DFT results

r²SCAN gives Na4Br3Cl (space group Pm-3m) an effective mass of electrons of 0.35 m₀. revPBE+D3(BJ) predicts that AlBNP (space group No. 187) (under biaxial strain of -1% in the (0001) plane) has a calculated E_gap of 0.18 eV. GGA-PBE gives SiO2 (space group I4/mmm) (+1% biaxial strain in the (001) plane) (remark: doubtful) a harmonic mean of the directional hole effective masses of 1.651 m₀. GGA-PBE gives zincblende InN a bulk modulus of 112 GPa. In experiments on InN (wurtzite, P63mc), the bulk modulus is 126 GPa. MACE-MPA-0 (machine-learned potential) predicts that Pt5PdGe2Si (space group No. 38) has an E_form of -0.50 eV/atom. PBE+D3(BJ) predicts that AuBiO2 (space group No. 99) (keeping the AgBiO2 lattice) has an average distance from each atom to its closest neighbor of 2.309 Å and a ⟨dNN⟩ (Au site, 4-fold coordination) of 2.307 Å. r²SCAN predicts that Si2GeN4 (space group No. 11) (+2.4% [100]/[010] shear strain) has a harmonic mean of the directional hole effective masses of 1.120 m₀, an elastic strain energy of 1.758 meV/atom and a shear stress of 2.091 GPa. MACE-MPA-0 (machine-learned potential) gives Ta3Ni3Ge2Si (space group No. 174) a bulk modulus of 196 GPa. r²SCAN gives In3P2As (space group No. 156) (under biaxial strain of -1.5% in the (0001) plane) a calculated minimum direct band gap of 0.648 eV. GGA-PBE gives BaPbAl4Te8 (space group No. 89) (under biaxial strain of -1.5% in the (001) plane) a calculated E_gap of 1.51 eV. GGA-PBE gives ordered Cd0.5Zn0.5O (space group No. 156) a volume per atom of 14.5 Å³ per atom. HSE predicts that KCuVN2 (space group P-4m2) (-1.5% biaxial strain in the (001) plane) (remark: doubtful) has a total magnetic moment per atom of 0.20 μ_B/atom. GGA-PBE gives ordered Na0.5Li0.5C (space group No. 44) (under biaxial strain of +1% in the (010) plane) (remark: doubtful) a unit-cell parameter a of 4.082 Å, a shortest Li nearest-neighbour distance of 2.296 Å and a distance from Li to its farthest first-shell neighbor of 2.296 Å. WC predicts that a sheet of RbF has a CBM depth below vacuum of 0.75 eV. GGA-PBEsol gives Fe3PdNi2 (space group No. 12) (under biaxial strain of +2% in the (001) plane) a unit-cell parameter a of 10.93 Å, a cell length b of 2.638 Å, a c-axis length of 5.124 Å, a density of 9.089 g cm⁻³, an average distance from each atom to its closest neighbor of 2.476 Å and a shortest Pd nearest-neighbour distance of 2.562 Å. SCAN predicts that CuFeOTe (space group No. 129) has a total magnetic moment per atom of 1.06 μ_B/atom. GGA-PBEsol predicts that a sheet of CrCl3 (+1.5% biaxial strain in its plane) has a CBM depth below vacuum of 4.81 eV. GGA-PBEsol predicts that HfSnSi2O8 (space group No. 71) has an effective mass of electrons of 0.34 m₀. PET-OMat-S (machine-learned potential) gives ordered Zr0.5Ti0.5 (space group No. 221) (remark: without LO-TO splitting) a highest optical phonon frequency at Γ of 197 cm^-1. HSE06@PBE predicts that Sn2SiS4 (space group P21/c) (+1.5% uniaxial strain along [010]) has a calculated E_gap of 2.58 eV. Measurements on unstrained Sn2SiS4 (monoclinic, P21/c) find a band gap of 2.0 eV. RPBE gives VN (space group P63/mmc) (+0.5% biaxial strain in the (0001) plane) a calculated E_gap of 0.00 eV. When unstrained VN (NaCl type, Fm-3m) is measured, the band gap is 0 eV (a metal, no gap). PBE0@PBE gives ordered ZnS0.875Se0.125 (space group No. 156) (+3% strain along [0001], no Poisson relaxation) a calculated E_gap of 3.37 eV. GGA-PBE predicts that LaGaO3 (space group No. 74) (+1.5% strain along [001], no Poisson relaxation) (remark: doubtful) has a harmonic mean of the directional hole effective masses of 1.587 m₀. GFN1-xTB (tight binding) gives SiGe (space group Pmma) (-2% biaxial strain in the (010) plane) a minimum optical phonon frequency ω_min at the Γ point (imaginary modes negative) of 77.87 cm^-1.